Calculated properties

1. a-SiO₂ with a free-OH surface coverage of 1.4 groups/nm², etch step (*O)3SiF + HF(g) → (*O)2SiF2 + *OH (HF breaking the Si-O back bond), cleavage of the 1.65 Å bond of the Si initially coordinated by F at 1.58 Å and O at 1.63, 1.63 and 1.65 Å, cell area 1.45 nm²: r²SCAN+rVV10 (remark: one patch of a glass that a learned potential made; one site of one small amorphous model; the surface is metastable, as it has a lower form) ΔZPE for reactant adsorption 0.08 eV
2. the reaction HI* + Cl* → HCl* + I* on Ru(0001): r²SCAN+rVV10//rev-vdW-DF2 (remark: the same calculation in rev-vdW-DF2 missed its lab check; a lower minimum lies just before the saddle) activation energy relative to the separately adsorbed reactants 0.00 eV
3. gas-phase dissociative ionization e⁻ + GeMeI → GeMe + I⁺ + 2 e⁻: B2GP-PLYP-D3(BJ)//ωB97X-D3(BJ) (remark: not checked against measurements) Eth (thermochemical, 0 K) 13.20 eV
4. an isolated pair of neutral O and Ne atoms, lowest electronic state found, classical scattering by the repulsive part of the potential, by centre-of-mass energy: scalar-relativistic CCSD(T) (remark: not checked against measurements) momentum-transfer cross section at 100 eV 1.49 Å², momentum-transfer cross section at 300 eV 0.817 Å², momentum-transfer cross section at 1000 eV 0.354 Å², momentum-transfer cross section at 3000 eV 0.127 Å²
5. diamond cubic Si in Fd-3m, Co on Si's site, charge 0, spin 1/2, about C3v symmetry, nucleus: Si with 4 Si at 2.35 to 2.36 Å, 5.91 Å from the atom with the most spin, mean of 3 alike: PBEsol on HSE06 geometries (remark: not fully relaxed; another electronic state than HSE06's; may be spin-contaminated) Voronoi atomic spin population ρ 0.021 electrons
6. tetragonal pentatantalum trisilicide, after r2SCAN structural relaxation: LAK resistivity–mean free path product for transport along a, constant-λ approximation 17.5 ×10⁻¹⁶ Ω m², ρ₀λ product along c (constant mean free path approximation) 16.5 ×10⁻¹⁶ Ω m², ρ·λ (constant-MFP model, with ρ taken as 3/Tr σ) 17.2 ×10⁻¹⁶ Ω m²
7. bare Rh(111) slab, N atom (bonded to 2 H and C, and to Rh of the surface) of intact adsorbed aniline, at a coverage of 1.01/nm²: PBEsol ΔSCF on r²SCAN+rVV10 geometries (remark: its lab check passed, but had no case like this) N 1s core-electron binding energy (CEBE) from EF on a scale anchored to one measured line 400.27 eV
8. the gas-phase dissociative electron attachment e⁻ + MoO2I2 → MoOI2⁻ + O: ωB97M-V//ωB97X-D3(BJ) (remark: not checked against measurements; unsure, as CCSD(T) disagrees) Eth (thermochemical, 0 K) 3.18 eV
9. amorphous indium gallium zinc oxide with an atomic ratio of In:Ga:Zn = 2:2:1, O atom (bonded to 3 Ga; 3.52 Å from the defect) at interstitial H (charge -1; as H on metal; nearest metals In at 2.0 Å, Ga at 2.1 Å, In at 2.2 Å, Ga at 2.6 Å and Ga at 3.0 Å): LAK on r²SCAN geometries (remark: such values missed their lab check; a learned potential made the glass; usually not the lowest form at this charge) nuclear quadrupole coupling constant C_Q of ¹⁷O 5.03 MHz
10. gas-phase dissociation AlH2(OiPr) → AlH(OiPr) + H: PBE0-D3(BJ)//ωB97X-D3(BJ) (remark: not checked against measurements) bond dissociation energy at 0 K 3.37 eV
11. amorphous indium gallium zinc oxide with an atomic ratio of In:Ga:Zn = 1:3:2, O atom (neighbours Ga at 1.89 Å (which has 5 O), Ga at 1.92 Å (3 O), Zn at 1.96 Å (4 O), Zn at 2.25 Å (5 O); 3.26 Å from the defect) at an O vacancy holding one H (charge 0; as H on metal; the missing O was bonded to 2 Ga and 1 Zn; nearest metals Ga at 1.7 Å, Ga at 1.8 Å, Zn at 2.0 Å, Ga at 3.5 Å and Zn at 3.6 Å): LAK on r²SCAN geometries (remark: not checked against measurements; a learned potential made the glass; this form is never the stable one in HSE06) isotropic component of the ¹⁷O hyperfine tensor -40.4 MHz, principal ¹⁷O HFCC (smallest in magnitude) -31.1 MHz, intermediate-magnitude principal component of the oxygen-17 hyperfine interaction -31.2 MHz, principal value of A(¹⁷O) with the largest magnitude -58.9 MHz
12. reaction Sc(MeCp)2* → Sc(MeCp)* + (MeCp)* on Al/Sc-terminated Al3Sc(111): harmonic transition-state theory on rev-vdW-DF2 (remark: this method missed its lab check on barriers; DFT didn't follow the whole path) log10 kf(200 °C) in s⁻¹ 7.4, log10 kf(300 °C) in s⁻¹ 8.4, log10 kf(400 °C) in s⁻¹ 9.1, lg(k_rev/s⁻¹) at 300 °C, site-normalised, unit coverages 7.1
13. shorted MFM stack of RhAl(110)/o-ZrO₂(001) (Pca21)/RhAl(110), 8-cation-layer monodomain film, abrupt interfaces, CsCl-type RhAl electrodes strained to match, cubic fluorite as the polarization reference: HSE06 band edges on the r²SCAN+rVV10 line-up (remark: this method missed its lab check) EC − EF at the interface that the polarisation points away from 2.05 eV, electron barrier Φe at the interface with positive bound polarization charge 2.29 eV, EF − EV at the interface that the polarisation points away from 3.50 eV, hole Schottky barrier height with polarization pointing toward the interface 3.26 eV
14. c-boron monophosphide, arsenic replacing boron, neutral charge state: GGA-PBEsol (remark: rough, as its electronic state depends on the k-points) As–P interatomic distance (4 closest P neighbours) 2.28 Å, As–P bond-stretching force constant (4 nearest P neighbours) 9.9 eV/Å²
15. ordered Hf₀.₅Zr₀.₅O₂ in Pc, hafnium vacancy adjacent to an oxygen vacancy, ordered alloy, ground-state structure in each charge state: r²SCAN (remark: not checked against measurements) (2-/3-) triple acceptor level above the valence band 4.13 eV, pressure dependence of the (-2/-3) level above EV, d(ET − EV)/dP 8 meV/GPa, pressure coefficient of the energy separation from the (-2/-3) level up to the CBM 5 meV/GPa
16. reduced-density amorphous InGaZnO₄ (ρ = 5.24 g cm⁻³), In atom (bonded to 5 O and 1 H; to 6 O without the defect; 2.19 Å from the defect) at an O vacancy holding one H (charge -1; as H on metal; the missing O was bonded to 2 In and 1 Ga; nearest metals Ga at 1.8 Å, In at 2.2 Å, In at 2.5 Å, Ga at 3.2 Å and In at 3.5 Å): HSE06 on r²SCAN geometries (remark: such values missed their lab check, which had only other elements; a learned potential made the glass; metals trap two of the electrons, and in HSE06 such forms are almost never as stable as charge +1; includes a lasting rearrangement of the glass) ¹¹⁵In NQCC (C_Q) -173 MHz